According to AM05, Cs2AsPS6 [Imm2, No. 44] (remark: doubtful: it includes the strain energy of another functional's geometry) has an enthalpy of mixing ΔH_mix from the Immm end members CsPS3 and CsAsS3 of 0.843 meV atom⁻¹.